Formula, System, Functional, Remark, Result
interstitial O near the interface of monoclinic HfO2(001) on amorphous SiO2, "2.1 Å into the monoclinic HfO2 from interface 1, bonded to 1 O at charge +2, bonded to 1 Hf + 2 Si at charge -2", TASK, one site in one model; a metastable level in HSE06; includes a wider rearrangement of the stack; the defect moves or rebonds away from this site; its depth differs with its charge; the same calculation in HSE06 missed its lab check, transition level above valence band of monoclinic HfO2 (+2/+1) 3.00 eV
reaction 5 Ni(dmap)2(g) + 13 Al(C2H5)3(g) → Ni5Al3(s) + 10 Al(C2H5)2(dmap)(g) + 19/2 C2H4(g) + 19/2 C2H6(g), dmap: 1-dimethylamino-2-propoxide, rev-vdW-DF2, "this method missed its lab check, putting depositions too far uphill", electronic reaction energy -23.80 eV; reaction free energy with each gas at 1 bar (200 °C) -29.62 eV; reaction free energy with each gas at 1 bar (300 °C) -30.78 eV; reaction free energy with each gas at 1 bar (400 °C) -31.90 eV